Calculated properties

r²SCAN gives an In atom (bonded to 5 O; to 6 O without the defect; 2.60 Å from the defect) at an O vacancy (charge +2; the missing O was bonded to 1 In, 1 Ga and 2 Zn; nearest metals Zn at 2.0 Å, Zn at 2.3 Å, In at 2.6 Å, Ga at 2.6 Å and In at 3.3 Å) in amorphous 3:1:2 indium-gallium-zinc oxide (remark: such values missed their lab check, which had only other elements; a learned potential made the glass) a ¹¹⁵In NMR quadrupolar coupling parameter C_Q of 332 MHz and a quadrupole asymmetry parameter η of 0.73.